Calculated properties

When an isolated pair of neutral Tc and Ag atoms (lowest electronic state found, the interaction energy over the bare nuclei's repulsion) is calculated with scalar-relativistic r2SCAN (remark: not checked against measurements; r2SCAN's free Tc atom has a configuration that isn't the lowest in CCSD(T)), the screening function χ at an internuclear separation of 1.8 Å is 0.000351, the screening function χ at an internuclear separation of 2 Å is 9.18e-05, the screening function χ at an internuclear separation of 2.2 Å is -4.19e-05 and the screening function χ at an internuclear separation of 2.4 Å is -0.000103.

When an isolated neutral Al–Cs atom pair (lowest electronic state found, interaction energy divided by the bare nuclear Coulomb repulsion) is calculated with scalar-relativistic r2SCAN (remark: not checked against measurements), the screening function χ at an internuclear separation of 1.2 Å is 0.00826, the screening function χ at an internuclear separation of 1.3 Å is 0.00644, the screening function χ at an internuclear separation of 1.4 Å is 0.00496, the screening function χ at an internuclear separation of 1.5 Å is 0.00378, the screening function χ at an internuclear separation of 1.6 Å is 0.00285 and the screening function χ at an internuclear separation of 1.8 Å is 0.00160.

When an isolated neutral F–Ba atom pair (lowest electronic state found, interaction energy divided by the bare nuclear Coulomb repulsion) is calculated with scalar-relativistic r2SCAN (remark: not checked against measurements), the screening function χ at an internuclear separation of 1.8 Å is -0.00123.

When an isolated pair of neutral Fe and Ba atoms (lowest electronic state found, the interaction energy over the bare nuclei's repulsion) is calculated with scalar-relativistic r2SCAN (remark: not checked against measurements), the screening function χ at an internuclear separation of 0.3 Å is 0.127, the screening function χ at an internuclear separation of 0.35 Å is 0.0996, the screening function χ at an internuclear separation of 0.4 Å is 0.0798, the screening function χ at an internuclear separation of 0.45 Å is 0.0638, the screening function χ at an internuclear separation of 0.5 Å is 0.0506 and the screening function χ at an internuclear separation of 0.6 Å is 0.0327.

When an isolated neutral Be–Ga atom pair (lowest electronic state found, interaction energy divided by the bare nuclear Coulomb repulsion) is calculated with scalar-relativistic r2SCAN (remark: not checked against measurements), the screening function χ at an internuclear separation of 0.8 Å is 0.0264, the screening function χ at an internuclear separation of 0.9 Å is 0.0193, the screening function χ at an internuclear separation of 1 Å is 0.0144, the screening function χ at an internuclear separation of 1.1 Å is 0.0108, the screening function χ at an internuclear separation of 1.2 Å is 0.00800 and the screening function χ at an internuclear separation of 1.3 Å is 0.00578.

We ran scalar-relativistic r2SCAN on an isolated neutral He–Kr atom pair (lowest electronic state found, interaction energy divided by the bare nuclear Coulomb repulsion) (remark: this method missed its lab check on noble gases' repulsion below 80 eV) and found that its screening function χ at an internuclear separation of 2.2 Å is 0.00104, its screening function χ at an internuclear separation of 2.4 Å is 0.000550, its screening function χ at an internuclear separation of 2.6 Å is 0.000284, its screening function χ at an internuclear separation of 2.8 Å is 0.000144 and its screening function χ at an internuclear separation of 3 Å is 7.3e-05.

We ran scalar-relativistic r2SCAN on an isolated pair of neutral Co and Br atoms (lowest electronic state found, the interaction energy over the bare nuclei's repulsion) (remark: not checked against measurements; r2SCAN's free Co atom has a configuration that isn't the lowest in CCSD(T)) and found that its screening function χ at an internuclear separation of 1.5 Å is 0.000765, its screening function χ at an internuclear separation of 1.6 Å is 0.000323, its screening function χ at an internuclear separation of 1.8 Å is -0.000217 and its screening function χ at an internuclear separation of 2 Å is -0.000471.

We ran scalar-relativistic r2SCAN on an isolated neutral Cr–Lu atom pair (lowest electronic state found, interaction energy divided by the bare nuclear Coulomb repulsion) (remark: not checked against measurements) and found that its screening function χ at an internuclear separation of 2.2 Å is -1.97e-05 and its screening function χ at an internuclear separation of 2.4 Å is -6.68e-05.

When an isolated neutral Cl–Ru atom pair (lowest electronic state found, interaction energy divided by the bare nuclear Coulomb repulsion) is calculated with scalar-relativistic r2SCAN (remark: not checked against measurements), the screening function χ at an internuclear separation of 1.2 Å is 0.00447, the screening function χ at an internuclear separation of 1.3 Å is 0.00298, the screening function χ at an internuclear separation of 1.4 Å is 0.00191, the screening function χ at an internuclear separation of 1.5 Å is 0.00108, the screening function χ at an internuclear separation of 1.6 Å is 0.000480 and the screening function χ at an internuclear separation of 1.8 Å is -0.000260.

We ran scalar-relativistic r2SCAN on an isolated neutral Ni–Y atom pair (lowest electronic state found, interaction energy divided by the bare nuclear Coulomb repulsion) (remark: not checked against measurements) and found that its screening function χ at an internuclear separation of 0.6 Å is 0.0374, its screening function χ at an internuclear separation of 0.7 Å is 0.0239, its screening function χ at an internuclear separation of 0.8 Å is 0.0152, its screening function χ at an internuclear separation of 0.9 Å is 0.00988, its screening function χ at an internuclear separation of 1 Å is 0.00653 and its screening function χ at an internuclear separation of 1.1 Å is 0.00431.

We ran scalar-relativistic r2SCAN on an isolated neutral F–Fe atom pair (lowest electronic state found, interaction energy divided by the bare nuclear Coulomb repulsion) (remark: not checked against measurements) and found that its screening function χ at an internuclear separation of 1.5 Å is -0.00169.

When an isolated neutral H–Zr atom pair (lowest electronic state found, interaction energy divided by the bare nuclear Coulomb repulsion) is calculated with scalar-relativistic r2SCAN (remark: not checked against measurements; r2SCAN's free Zr atom has a configuration that isn't the lowest in CCSD(T)), the screening function χ at an internuclear separation of 1.5 Å is -0.00473.

When an isolated neutral Ca–Ir atom pair (lowest electronic state found, interaction energy divided by the bare nuclear Coulomb repulsion) is calculated with scalar-relativistic r2SCAN (remark: not checked against measurements), the screening function χ at an internuclear separation of 0.3 Å is 0.119, the screening function χ at an internuclear separation of 0.35 Å is 0.0927, the screening function χ at an internuclear separation of 0.4 Å is 0.0729, the screening function χ at an internuclear separation of 0.45 Å is 0.0577, the screening function χ at an internuclear separation of 0.5 Å is 0.0462 and the screening function χ at an internuclear separation of 0.6 Å is 0.0307.

When an isolated neutral Li–B atom pair (lowest electronic state found, interaction energy divided by the bare nuclear Coulomb repulsion) is calculated with scalar-relativistic r2SCAN (remark: not checked against measurements), the screening function χ at an internuclear separation of 1.2 Å is 0.0189, the screening function χ at an internuclear separation of 1.3 Å is 0.0119, the screening function χ at an internuclear separation of 1.4 Å is 0.00583, the screening function χ at an internuclear separation of 1.5 Å is 0.000932, the screening function χ at an internuclear separation of 1.6 Å is -0.00288 and the screening function χ at an internuclear separation of 1.8 Å is -0.00931.

When an isolated pair of neutral Ar and Bi atoms (lowest electronic state found, the interaction energy over the bare nuclei's repulsion) is calculated with scalar-relativistic r2SCAN (remark: not checked against measurements; lacks spin-orbit coupling, which matters here), the screening function χ at an internuclear separation of 2.8 Å is 9.1e-05, the screening function χ at an internuclear separation of 3 Å is 5.24e-05, the screening function χ at an internuclear separation of 3.25 Å is 2.48e-05, the screening function χ at an internuclear separation of 3.5 Å is 1.06e-05 and the screening function χ at an internuclear separation of 3.75 Å is 3.49e-06.

When an isolated neutral Ar–As atom pair (lowest electronic state found, interaction energy divided by the bare nuclear Coulomb repulsion) is calculated with scalar-relativistic r2SCAN (remark: not checked against measurements), the screening function χ at an internuclear separation of 0.5 Å is 0.0675, the screening function χ at an internuclear separation of 0.6 Å is 0.0443, the screening function χ at an internuclear separation of 0.7 Å is 0.0309, the screening function χ at an internuclear separation of 0.8 Å is 0.0227, the screening function χ at an internuclear separation of 0.9 Å is 0.0170 and the screening function χ at an internuclear separation of 1 Å is 0.0127.

When an isolated neutral Li–W atom pair (lowest electronic state found, interaction energy divided by the bare nuclear Coulomb repulsion) is calculated with scalar-relativistic r2SCAN (remark: not checked against measurements; lacks spin-orbit coupling, which matters here), the screening function χ at an internuclear separation of 1.3 Å is 0.00357, the screening function χ at an internuclear separation of 1.4 Å is 0.00279, the screening function χ at an internuclear separation of 1.5 Å is 0.00226, the screening function χ at an internuclear separation of 1.6 Å is 0.00161, the screening function χ at an internuclear separation of 1.8 Å is 0.000628 and the screening function χ at an internuclear separation of 2 Å is -5.38e-05.

When an isolated neutral Se–Zr atom pair (lowest electronic state found, interaction energy divided by the bare nuclear Coulomb repulsion) is calculated with scalar-relativistic r2SCAN (remark: not checked against measurements; r2SCAN's free Zr atom has a configuration that isn't the lowest in CCSD(T)), the screening function χ at an internuclear separation of 1.6 Å is 0.000852, the screening function χ at an internuclear separation of 1.8 Å is 6.88e-05, the screening function χ at an internuclear separation of 2 Å is -0.000358 and the screening function χ at an internuclear separation of 2.2 Å is -0.000562.

We ran scalar-relativistic r2SCAN on an isolated pair of neutral H and Si atoms (lowest electronic state found, the interaction energy over the bare nuclei's repulsion) (remark: not checked against measurements) and found that its screening function χ at an internuclear separation of 0.05 Å is 0.729, its screening function χ at an internuclear separation of 0.07 Å is 0.658, its screening function χ at an internuclear separation of 0.1 Å is 0.568, its screening function χ at an internuclear separation of 0.125 Å is 0.503, its screening function χ at an internuclear separation of 0.15 Å is 0.446 and its screening function χ at an internuclear separation of 0.2 Å is 0.355.

When an isolated neutral Si–Nb atom pair (lowest electronic state found, interaction energy divided by the bare nuclear Coulomb repulsion) is calculated with scalar-relativistic r2SCAN (remark: not checked against measurements), the screening function χ at an internuclear separation of 1.1 Å is 0.00912, the screening function χ at an internuclear separation of 1.2 Å is 0.00626, the screening function χ at an internuclear separation of 1.3 Å is 0.00425, the screening function χ at an internuclear separation of 1.4 Å is 0.00283, the screening function χ at an internuclear separation of 1.5 Å is 0.00181 and the screening function χ at an internuclear separation of 1.6 Å is 0.00101.

When an isolated neutral Cs–Hg atom pair (lowest electronic state found, interaction energy divided by the bare nuclear Coulomb repulsion) is calculated with scalar-relativistic r2SCAN (remark: not checked against measurements), the screening function χ at an internuclear separation of 1.5 Å is 0.00115, the screening function χ at an internuclear separation of 1.6 Å is 0.000854, the screening function χ at an internuclear separation of 1.8 Å is 0.000481, the screening function χ at an internuclear separation of 2 Å is 0.000280, the screening function χ at an internuclear separation of 2.2 Å is 0.000167 and the screening function χ at an internuclear separation of 2.4 Å is 0.000102.

We ran scalar-relativistic r2SCAN on an isolated neutral Al–Ru atom pair (lowest electronic state found, interaction energy divided by the bare nuclear Coulomb repulsion) (remark: not checked against measurements) and found that its screening function χ at an internuclear separation of 1.8 Å is -0.000120 and its screening function χ at an internuclear separation of 2 Å is -0.000505.

When an isolated neutral Ar–W atom pair (lowest electronic state found, interaction energy divided by the bare nuclear Coulomb repulsion) is calculated with scalar-relativistic r2SCAN (remark: not checked against measurements; lacks spin-orbit coupling, which matters here), the screening function χ at an internuclear separation of 1.6 Å is 0.00106, the screening function χ at an internuclear separation of 1.8 Å is 0.000549, the screening function χ at an internuclear separation of 2 Å is 0.000308, the screening function χ at an internuclear separation of 2.2 Å is 0.000174, the screening function χ at an internuclear separation of 2.4 Å is 9.52e-05 and the screening function χ at an internuclear separation of 2.6 Å is 5.27e-05.

We ran scalar-relativistic r2SCAN on an isolated neutral Te–Xe atom pair (lowest electronic state found, interaction energy divided by the bare nuclear Coulomb repulsion) (remark: not checked against measurements) and found that its screening function χ at an internuclear separation of 0.35 Å is 0.0870, its screening function χ at an internuclear separation of 0.4 Å is 0.0698, its screening function χ at an internuclear separation of 0.45 Å is 0.0564, its screening function χ at an internuclear separation of 0.5 Å is 0.0463, its screening function χ at an internuclear separation of 0.6 Å is 0.0310 and its screening function χ at an internuclear separation of 0.7 Å is 0.0217.